Computed values

formula, case, method, remark, LTC at room temperature with the defect modelled solely by changes in interatomic force constants [W/(m·K)]
β-SiC, "niobium substitutional on silicon, charge state +1, free-carrier scattering neglected, defect concentration 1 × 10²⁰ cm⁻³", r2SCAN + T-matrix and Boltzmann transport, this method missed its lab check on dopants that give free carriers; the defect's scattering is probably a little low; may not be converged in the phonon mesh, 316